monoclinic zirconium oxide, hydrogen interstitial defect, most stable configuration of each charge state by DD-r2SCAN (remark: not checked against measurements) => minimum principal component of the elastic dipole tensor, charge state -1, Fermi level at the valence band maximum (positive for expansion) -1.6 eV, middle eigenvalue of the elastic dipole tensor, charge state -1, EF at the valence band maximum (positive for lattice expansion) 3.4 eV, largest principal value of the elastic dipole tensor in charge state -1 with the Fermi level at the VBM (positive for lattice expansion) 9.1 eV
a-HfO2 (6.7 OH/nm²), reaction O-H* + HfCl4 → O-HfCl3* + HCl at a full inhibitor layer of trimethoxy(propyl)silane (bound by Si(nPr)(OMe)3 + H* → SiC5H13O2* + CH4O; 2.5 per nm²), 1.19 nm² slab cell, gas phase at 10 Pa by transition-state theory on ωB97M-V//r2SCAN+rVV10 (remark: not checked against measurements; from a constrained structure, not a true saddle; one patch of a glass that a learned potential made; the true top may be higher; with estimated vibrations) => log10 k_fwd (k_fwd in s⁻¹, adsorbed reactant) at 250 °C -2.6
adsorbed HfCl4 on clean Pnma NiSi(010), with b the shortest cell edge, molecularly adsorbed at 0.89 per nm² by rev-vdW-DF2 (remark: not checked against measurements; may include a relaxation of the slab itself; the thin slab distorts; the surface is metastable, as it has a lower form) => electronic adsorption energy ΔE_ads, exothermic negative -1.69 eV
reaction Ir(MeCp)(chd)(g) + 3/16 chd(g) → Ir(s) + cyclo[C(CH2)CHCHCHCH](g) + C6H6(g) + 9/8 CH4(g), chd: 1,3-cyclohexadiene by ωB97M-V with measured sublimation enthalpies (remark: this method missed its lab check) => reaction enthalpy ΔH at T = 298 K -0.24 eV
aqueous oxidation of the Si-H bond of Si(SiH3)3-H (a cluster model of silicon) by H2O2 with F⁻, stepwise oxidation mechanism, with 3 additional explicit waters, etchant as a preformed complex at 1 M by ωB97M-V/C-PCM//B3LYP-D4 (remark: this method missed its lab check) => ΔG‡ at 25 °C (maximum rise in G from the reactants or any prior minimum) 129.4 kJ mol⁻¹, log₁₀(k_TST/s⁻¹) per bond (25 °C, [preassociated etchant] = 1 M) -9.9
the gas-phase reaction TaF5(OH2) → TaF5 + H2O by a collision-limit estimate on ωB97M(2)//PBE0-D3(BJ) (remark: not checked against measurements) => log10 of the upper limit to the high-pressure-limit rate constant (s⁻¹) at 200 °C 6.8, log10 of the upper limit to the high-pressure-limit rate constant (s⁻¹) at 300 °C 8.4, log10 of the upper limit to the high-pressure-limit rate constant (s⁻¹) at 400 °C 9.6
AlH(CH3CH(CH3)O) on Al3Ti(110), Al termination by rev-vdW-DF2 (remark: this method missed its lab check) => formation energy referenced to solid Al and gas-phase CH4, H2O and H2 0.00 eV
gallium- and yttrium-codoped wurtzite AlN, with 8.33% and 8.33% of cation sites occupied, respectively, stress-free, Al40Ga4Y4N48 SQS supercell, one configuration by r2SCAN+rVV10 (remark: this method missed its lab check) => thickness coupling coefficient kt² 7.5 %
amorphous ternary oxide containing indium and gallium in a mole ratio of 3 to 1, O atom (neighbours In at 2.17 Å (which has 4 O), In at 2.20 Å (6 O), In at 2.21 Å (5 O), In at 2.42 Å (5 O); 2.63 Å from the defect) at an O vacancy (charge 0; the missing O was bonded to 3 In; nearest metals In at 1.8 Å, In at 2.2 Å, In at 2.3 Å, In at 2.8 Å and Ga at 3.8 Å) by HSE06 ΔSCF on r2SCAN geometries (remark: not checked against measurements; a learned potential made the glass) => ΔBE(O 1s) relative to the O mean in the defect-free film -0.05 eV
diamond cubic elemental silicon, substitutional cadmium dopant, charge 0, spin 1, about C3v symmetry, nucleus: Si with 4 Si at 2.35 to 2.36 Å, 3.71 Å from the atom with the most spin, mean of 3 alike by HSE (remark: the ground state is unsure; the isotropic part lacks core polarization) => ²⁹Si principal hyperfine coupling constant (smallest in magnitude) -3.73 MHz, ²⁹Si principal hyperfine coupling constant (intermediate in magnitude) -3.88 MHz, largest-magnitude principal value of the ²⁹Si hyperfine tensor -9.01 MHz
a-ZrSiO4, one He atom, in the ring of 2 Zr, 4 Si and 6 O forming one cell's limiting constriction, whose centre lies 1.8 Å from the nearest atom of the undistorted network, shortest contact 2.10 Å for He···O by r2SCAN+rVV10 (remark: this method missed its lab check on average over such films; a learned potential made the glass) => permeation energy barrier ΔE_perm (top of the easiest pathway through the glass, with the free gas as zero) 1.01 eV, energy barrier for diffusion along the easiest path through the glass (highest point minus lowest-energy site) 0.98 eV, change in the permeation barrier due to zero-point motion 0.07 eV
clean W(110), reaction [C5H7O2]* + MoO2Cl2 → Cl* + [C5H7O2]MoO2Cl* at a full inhibitor layer of acetylacetone (enol) (bound by Hacac → C5H7O2* + ½ H2; 2.7 per nm²), 1.48 nm² supercell by r2SCAN+rVV10 (remark: not checked against measurements) => energy change of reaction from isolated reactants to adsorbed products -0.21 eV
gaseous GeCl3(dmae)⁺, doublet, rearranged, cation of: trichloro(2-dimethylaminoethoxy)germane by ωB97X-D3(BJ) => ZPE correction 4.053 eV
AlF3* on Al-terminated RuAl(100) by RPBE//rev-vdW-DF2 (remark: the same calculation in rev-vdW-DF2 missed its lab check on binding energies) => G_ads (harmonic), 10 Pa, 200 °C -0.82 eV, G_ads (harmonic), 10 Pa, 300 °C -0.56 eV, G_ads (harmonic), 10 Pa, 400 °C -0.30 eV
TiB2(0001)/w-GaN(0001)/TiB2(0001) junction in short circuit with Ti termination of both electrodes, 8 cation planes thick, AlB2-type TiB2 strained to fit the film, abrupt single-domain model, at the interface that the polarization points toward by r2SCAN+rVV10 (remark: not checked against measurements; the electrode is strained by up to 5.2%; the film reconstructed here) => interlayer spacing between the last cation layer of the film and the first electrode layer 2.39 angstrom, buckling Δz of the first electrode plane 0.00 angstrom, QTAIM charge per unit area on the closer half of the electrode 8.61 e/nm², average Bader charge of the film's outermost N atoms -1.72 e, maximum vertical offset Δz of the film's N from its outermost cations (positive toward the electrode) 0.99 angstrom
uncharged 180° domain wall in an NbOI2-type monolayer of NbOCl2, at +2% strain along the metal-oxygen chain axis with the other axis held, started within a pair of chains, two walls per 4 cells by LDA (remark: not checked against measurements; the wall may be at a saddle, and functionals differ widely) => domain-wall energy per unit length (negative when stripes are favoured) 0.96 meV/Å, wall width (from the steepest gradient between rows) 3.0 Å, ratio of the peak polar displacement between domain walls to that of the monodomain layer 1
rutile TiO2 in P42/mnm, Cu on Ti's site, charge -2, spin 1/2, about C2h symmetry, nucleus: Ti with 6 O at 1.85 to 2.12 Å, 3.44 Å from the atom with the most spin, mean of 2 alike by DD-PBE0 on HSE06 geometries (remark: not checked against measurements) => CQ(⁴⁷Ti) -12.6 MHz
low-density a-InGaZnO4 model with ρ = 4.75 g·cm⁻³, O atom (bonded to 2 In, 1 Ga and 1 Zn at 1.87 to 2.22 Å), quenched sample no. 4, free of defects by HSE06 on r2SCAN geometries (remark: such values missed their lab check; a learned potential made the glass) => C_Q(¹⁷O) -2.35 MHz
gas-phase dissociation ZrCl4(PMe3)⁻ → ZrCl3(PMe3) + Cl⁻ by ωB97M-V//ωB97X-D3(BJ) (remark: not checked against measurements) => dissociation energy D_0 2.48 eV
α-Al2O3 in R-3c, Zr on Al's site next to interstitial H, charge 0, atom: Al with 1 H at 1.79 Å and 6 O at 1.89 to 2.05 Å, 1.8 Å from the defect by PBEsol ΔSCF on r2SCAN geometries (remark: such values missed their lab check, which had only other elements) => Al 2p XPS chemical shift relative to the defect-free host 0.08 eV
a-InGaZnO (In:Ga:Zn = 2:3:1), O atom (bonded to 1 In, 1 Ga and 1 Zn; 3.07 Å from the defect) at interstitial H (charge -1; as H on metal; nearest metals Zn at 1.6 Å, Ga at 2.6 Å, Ga at 2.7 Å, Ga at 3.1 Å and Ga at 3.1 Å) by r²SCAN (remark: such values missed their lab check; a learned potential made the glass; usually not the lowest form at this charge) => C_Q(¹⁷O) -4.98 MHz, quadrupolar asymmetry parameter ηQ 0.42
amorphous In2O3, In atom (bonded to 6 O; 3.79 Å from the defect) at an O vacancy (charge 0; the missing O was bonded to 4 In; nearest metals In at 1.6 Å, In at 1.8 Å, In at 2.4 Å, In at 2.5 Å and In at 3.7 Å) by LAK on r2SCAN geometries (remark: such values missed their lab check, which had only other elements; a learned potential made the glass) => ¹¹⁵In C_Q 150 MHz
H⁻ + Mn(CO) dissociation channel of isolated MnH(CO)⁻ by ωB97M-V//ωB97X-D3(BJ) (remark: not checked against measurements; spin-contaminated; a ligand is only loosely held, with no true bond) => dissociation energy D_0 2.14 eV
N2* on Si-terminated NiSi2(111) by rev-vdW-DF2 => zero-point energy change on adsorption (ΔZPE) 0.02 eV, net Bader charge of the adsorbate -0.03 e, ΔΦ_ads at an area of 1.15 nm² per adsorbate -0.01 eV, wavenumber of the stiffest harmonic adsorbate mode 2341 cm^-1
amorphous In-Ga oxide (In:Ga = 1:1), In atom (neighbours O at 2.14, 2.14, 2.16, 2.17, 2.23 and 2.28 Å; nearest metal In at 3.25 Å; 4.87 Å from the defect) at an O vacancy holding two H (charge +1; as H2; the missing O was bonded to 3 Ga; nearest metals Ga at 1.8 Å, Ga at 2.2 Å, Ga at 2.3 Å, Ga at 3.3 Å and In at 3.4 Å) by LAK on r2SCAN geometries (remark: not checked against measurements; a learned potential made the glass; it may ionize in a larger cell; the isotropic part lacks core polarization; this form is never the stable one in HSE06) => ¹¹⁵In isotropic hyperfine coupling constant 195 MHz, principal hyperfine parameter Aii of ¹¹⁵In (smallest in magnitude) 190 MHz, ¹¹⁵In hyperfine coupling tensor principal component (intermediate in magnitude) 191 MHz, A_max(¹¹⁵In) (hyperfine principal value of largest magnitude) 203 MHz
gadolinium and tantalum co-doped Hf0.5Zr0.5O2, antipolar orthorhombic phase (Pbca), at 6.25% and 6.25% of cation sites, respectively, stress-free, Hf14Zr14Gd2Ta2O64 SQS supercell, one configuration by LDA (remark: not checked against measurements; 4f levels left out) => calculated electronic band gap (counting any defect levels) 3.7 eV
[WO3(H3SiO4)]- in aqueous media, tetrahedral, singlet, ligand bound by 1 O, protonated at O ×3; ligand, in any protonation state: silicate by B3LYP-D4/C-PCM with no outer waters => highest harmonic vibrational frequency 3815 cm^-1
isolated Ag atom on a suspended pristine 1H-WSe2 monolayer, at the highest point of the minimum-energy path through the sheet by r2SCAN+rVV10 => normal distance to the central plane of the 2D layer 0.00 angstrom, net atomic charge of Ag from Bader analysis 0.06 e, Ag magnetic moment (Hirshfeld) 0.03 μ_B, total spin moment M_tot 1 μ_B, minimum Ag–Se separation 2.50 angstrom, minimum Ag–W separation 2.52 angstrom
Mo on W's site in amorphous W39Si23N38, mean over sites by r²SCAN (remark: not checked against measurements; a learned potential made the glass) => substitutional formation energy referenced to bulk Mo and bulk W -0.38 eV
SiN adsorbed on Al-terminated θ-CuAl2(001) by RPBE//rev-vdW-DF2 (remark: the same calculation in rev-vdW-DF2 missed its lab check) => formation energy (gas-phase references: NH3, SiH4, H2) 0.36 eV
anatase TiO2/SiO2 (001) superlattice, 1 and 1 cation planes in turn, stress-free, space group I-4m2, the ideal anatase cell's axes a ≤ b, single domain at 0 K and fixed strain by r2SCAN+rVV10 with PBEsol's Born charges and ε∞ (remark: this method missed its lab check) => out-of-plane εr between E = ±1 MV/cm 11.8, induced polarization P_ind (1 MV/cm, E ⊥ layers) 0.96 μC/cm2, energy stored per unit volume at 1 MV/cm along the layer normal 0.48 J/cm³
gas-phase dissociative electron attachment e⁻ + SiMe2Br2 → SiMe2Br + Br⁻ by PBE0-D3(BJ)//ωB97X-D3(BJ) (remark: not checked against measurements) => thermochemical threshold Eth(0 K) 0.81 eV